| compound | space group | system | functional | remark | result |
|---|---|---|---|---|---|
| BaAg2ZnSn | Imm2 | - | rev-vdW-DF2 | - | density of states within about 0.2 eV of the Fermi level 0.370 states/eV per atom |
| Hf2NbSe3Te3 | P3m1 | biaxially strained by +2% in the (0001) plane | rev-vdW-DF2 | - | density of states within about 0.2 eV of the Fermi level 0.467 states/eV per atom; mean in-plane stress, positive in tension 2.237 GPa |
| C3Ge3Si4 | R3m | under 3 GPa | TM | - | density of states within about 0.2 eV of the Fermi level 0.158 states/eV per atom |
| 1T-PtSe2 | P-3m1 | - | r²SCAN+D3(BJ) | - | density of states within about 0.2 eV of the Fermi level 0.161 states/eV per atom; mean Fermi velocity 3.409 10⁵ m/s |
| BaZn2Bi2 | I4/mmm | +1.5% uniaxial strain along [110], other dimensions held | revTPSS | - | density of states within about 0.2 eV of the Fermi level 0.272 states/eV per atom |
| D019 WIr3 | P63/mmc | +6.75% shear strain between [11-20] and [1-100] | mBEEF | - | density of states within about 0.2 eV of the Fermi level 0.545 states/eV per atom |
| Cu2SSnTe3Zn | Cm | - | r²SCAN | - | density of states within about 0.2 eV of the Fermi level 0.043 states/eV per atom |
| Al2Fe3Ga | P4/mmm | - | MS-PBEl | doubtful | density of states within about 0.2 eV of the Fermi level 0.738 states/eV per atom; spin polarisation near the Fermi level -70.79 % |
| CoInSc3 | P63/mmc | - | GGA-PBEsol | - | density of states within about 0.2 eV of the Fermi level 0.952 states/eV per atom |
| Fe2Ge2Y | I4/mmm | biaxially strained by +0.75% in the (001) plane | MVS | - | density of states within about 0.2 eV of the Fermi level 0.720 states/eV per atom; spin polarisation near the Fermi level -57.06 %; largest spin moment on one atom 2.573 μB |
| GeP2Zr6 | P-62m | - | vdW-DF2 | - | density of states within about 0.2 eV of the Fermi level 0.317 states/eV per atom |
| Mo2AlN | P63/mmc | +2% biaxial strain in the (11-20) plane | WC | - | density of states within about 0.2 eV of the Fermi level 0.650 states/eV per atom |
| NiV | P4/mmm | -0.5% axial strain in the [001] direction | GGA-PBEsol | - | density of states within about 0.2 eV of the Fermi level 0.937 states/eV per atom; mean Fermi velocity 3.673 10⁵ m/s; energy relative to the unstrained cell 0.326 meV/atom; uniaxial stress, positive in tension -1.401 GPa |
| Ti3WC2N2 | R-3m | - | N12 | - | density of states within about 0.2 eV of the Fermi level 0.405 states/eV per atom |
| InNi2 | Fd-3m | - | DFT-LDA | - | density of states within about 0.2 eV of the Fermi level 1.318 states/eV per atom |
| CoPd7 | Fm-3m | - | HSE | - | density of states within about 0.2 eV of the Fermi level 0.485 states/eV per atom; spin polarisation near the Fermi level -67.28 %; shear modulus (Hill average) 61.44 GPa; Young's modulus (Hill average) 164.3 GPa; elastic constant C11 220.4 GPa; elastic constant C12 142.5 GPa |